Simulation summary

With PBE+D3, we obtain for beta-SiC (+3% (001) biaxial strain) a mean electronic relative permittivity of 7.089, a long-wavelength refractive index (mean over directions) of 2.663 and a birefringence (extraordinary less ordinary index) of -0.040. In the lab, unstrained SiC (3C, F-43m) shows an electronic permittivity of 6.52 (index squared extrapolated to zero photon energy, refractive index extrapolation). In the lab, unstrained SiC (cubic, F-43m) shows a refractive index of 2.6264 (at 691 nm, 300 K, high purity, defect free). In the lab, unstrained SiC (moissanite, P63mc) shows a size of the birefringence of 0.043 (synthetic).

Calculations on zinc-blende ZnSe [F-43m] with DFT (PBE) (remark: doubtful) yield a mean electronic relative permittivity of 7.423 and a long-wavelength refractive index (mean over directions) of 2.725. In experiments on it, the electronic permittivity is 5.75 (zinc blende) and the refractive index is 2.43 (zincblende, at 1400 nm, 300 K).

Calculations on ZnSiN2 [R3m] with PBE+D3 (remark: doubtful) yield a mean electronic relative permittivity of 5.953.

Calculations on hexagonal LiCuS [P63/mmc, No. 194] (+3% (0001) biaxial strain) with r2SCAN meta-GGA (remark: doubtful) yield a mean electronic relative permittivity of 7.325 and a long-wavelength refractive index (mean over directions) of 2.707.